Simulation summary

1. Sn(100) on top of ZnTiO₃(0001): r2SCAN+rVV10 (remark: this method failed a lab check: a work of adhesion's change between two substrates) reversible work per unit area to separate the interface into two free surfaces 0.67 J m⁻², min(W_sep, 2γ_metal) 0.67 J m⁻², wetting angle 83 degrees
2. P6422 TaSi2(10-10) on Fm-3m SrTe(100): r2SCAN+rVV10 shortest nearest-neighbor distance across the interface 2.78 angstrom, interface dipole 0.71 eV
3. tetragonal GeO₂(100) on orthorhombic Te₂SO₇(010): r2SCAN+rVV10 work per unit area to separate the interface into two free surfaces 0.29 J m⁻², shortest nearest-neighbor distance across the interface 2.12 angstrom, interface dipole 1.39 eV
4. amorphous Y0.6Hf0.4O1.46N0.16 on monolayer WS2: r2SCAN with hybrid band edges (remark: a learned potential made the glass; this method failed its lab check) conduction-band offset ΔEc (Y₀.₆Hf₀.₄O₁.₄₆N₀.₁₆ minus WS₂) 2.778 eV, valence-band offset ΔEv (barrier for holes from WS₂ into Y₀.₆Hf₀.₄O₁.₄₆N₀.₁₆) 0.283 eV
5. yttrium substitution for titanium at the TiSi(001)/Si(111) interface, 1.95×10¹⁴ cm⁻²: r2SCAN meta-GGA (remark: an idealized interface; this method failed its lab check) electron Schottky barrier height 0.31 eV, Schottky barrier height to p-type material, φBp 0.46 eV
6. rhombohedral Al₂O₃(0001) on face-centered cubic Rh(111): r2SCAN+rVV10 (remark: this method missed its lab check) out-of-plane static permittivity of the film's bulk crystal 11.2, bulk high-frequency dielectric constant of the film material along the film normal 3.08
7. Pm-3m YB6(110) on I4/mmm CaO2(001): r2SCAN+rVV10 with HSE06 band edges (remark: this method failed a lab check: a barrier's change between two metals on one substrate) φBn 3.13 eV, φBp 1.98 eV
8. monoclinic MgWO₄(010) on orthorhombic SrCaSi(100): r2SCAN+rVV10 work per unit area to separate the interface into two free surfaces 0.93 J m⁻², shortest nearest-neighbor distance across the interface 2.39 angstrom, interface dipole 1.02 eV